r²SCAN run on HgSe [P3₂21, No. 154], -2.25% strain applied along the [11̄00] axis finished: min. optical phonon freq. at Γ (imag. as negative) = 29.49 cm⁻¹
HSE run on Ba₃Sc₄O₉ [R3̄, No. 148] finished: calculated smallest direct gap = 5.282 eV
SevenNet-0 (machine-learned potential) run on PdCd₂ [P3̄m1, No. 164] finished: isotropic shear modulus μ (Hill approximation) = 17.03 GPa, Hill-averaged Young's modulus = 47.81 GPa, elastic modulus C11 = 94.50 GPa, elastic modulus C12 = 67.63 GPa, elastic modulus C13 = 69.32 GPa, elastic modulus C33 = 168.1 GPa
EAM (force field) run on L12 ZrAl₃ [Pm3̄m, No. 221], pressurized to 6 GPa finished: min. optical phonon freq. at Γ (imag. as negative) = 129.4 cm⁻¹
PET-MAD-S 1.6+D3(BJ) (machine-learned potential) run on Be₂Zn₂Se₃S [Cm, No. 8] finished: aggregate shear-wave velocity VS = 3.081 km/s, Debye characteristic temperature from elastic data = 384.1 K
PET-MAD-S 1.6 (machine-learned potential) run on InB₃N₄ [Pm, No. 6] finished: incompressibility = 228 GPa
r²SCAN run on MgCd5S4Te2 [Cm] (remark: doubtful) finished: directional harmonic mean hole mass ⟨1/mh*⟩⁻¹ = 0.698 m₀
BEEF-vdW run on Fr₂CsRbPt₂H₄ [Amm2, No. 38] (remark: doubtful) finished: directional harmonic mean hole mass ⟨1/mh*⟩⁻¹ = 1.268 m₀
r²SCAN run on In₂AlAs₃ [P3̄m1, No. 164] finished: V/N = 21.4 A^3/atom
DFT-LDA run on HfV₂S₄Se₂ [P3̄m1, No. 164], at the lattice parameters of HfZr₂S₄Se₂ finished: DOS within ~0.2 eV of EF = 0.634 states/eV per atom, spin polarization near EF = 86.75 %, largest local spin magnetic moment μ_spin = 1.187 Bohr magnetons
RPA@r2SCAN run on Hf₄PtRh [P4/mmm, No. 123] finished: ΔHf = -0.67 eV per atom
HSE run on Cu₄MnSe₄ [I4̄2m, No. 121] finished: calculated band gap Eg = 0.00 eV